Computed values

Calculations on Mo<sub>8</sub>V<sub>3</sub> (C2/m) with DFT-r2SCAN yield a single-crystal elastic constant C46 of -0.6 GPa. With r2SCAN+rVV10, we obtain for Ag2AsSe5 (P1) a single-crystal elastic constant C45 of -1.1 GPa, a single-crystal elastic constant C46 of -2.6 GPa and a single-crystal elastic constant C56 of 0.6 GPa.